Calculated properties

PBEsol gives a substitutional Hg impurity at the Al site (site 1 of 2) in monoclinic Al4Zr2C5 [C2/m, #12] (1-in-12 replacement) (remark: doubtful: it relaxed to a cell whose proportions differ from the given one's by over 8%) a substitution energy of 5.15 eV.
MACE-MPA-0 (machine-learned potential) gives a neutral Sc-on-Co antisite in ScCo2 [Fd-3m] (24-atom cell, Sc-rich) a formation energy of 1.00 eV.